DFT results

Compound & Symmetry & System & Method & Result \\
\hline
Pt6AgIn & P4/mmm, tetragonal & substitutional Ni on the Ag site (Ni_Ag), 1/4 substitution & AM05 & DOS near EF (about ±0.4 eV) 0.917 states/eV per atom \\
Hf3TaSiGe & Aem2, orthorhombic & - & DFT-PBEsol & DOS near EF (about ±0.4 eV) 0.410 states/eV per atom; Voigt–Reuss–Hill shear modulus 110.7 GPa; polycrystalline Young's modulus (Hill) 270.7 GPa; VRH Poisson's ratio 0.223; polycrystalline longitudinal elastic wave velocity vl 4.937 km/s; polycrystalline transverse sound velocity 2.948 km/s \\
Pd9CuSn2 & P4/mmm & Ga substituting for Sn, 1 in 4 & DFT-PBEsol & DOS near EF (about ±0.4 eV) 0.828 states/eV per atom \\
ordered AgTe0.5S0.5 & Cmc21, orthorhombic & neutral vacant Ag site (Va_Ag) (next to 2 S), 32 atoms per supercell & DFT-HSE06 & DOS near EF (about ±0.4 eV) 0.112 states/eV per atom \\
Zr2Rh3Si & R-3m, rhombohedral & - & r2SCAN-L & DOS near EF (about ±0.4 eV) 0.720 states/eV per atom \\
Ba2VO4 & Fmmm, orthorhombic & - & DFT-PBEsol & DOS near EF (about ±0.4 eV) 0.351 states/eV per atom; degree of spin polarisation around EF 69.31 %; maximum site-projected spin moment 0.690 μB \\
IrB & P63/mmc, hexagonal & substitutional Al on the B site (Al_B), 1/16 substitution & DFT-PBEsol & DOS near EF (about ±0.4 eV) 0.164 states/eV per atom \\
Y4In2O & I4/mmm, tetragonal & - & HSE12 & DOS near EF (about ±0.4 eV) 0.269 states/eV per atom \\